Simulation summary

According to r²SCAN, Y2NiAg3 [No. 25] (remark: elastically unstable) has a ρ_calc of 7.41 g/cc.
At the r²SCAN level, CuSn2SeS3 [No. 166] shows a ρ_calc of 5.12 g/cc.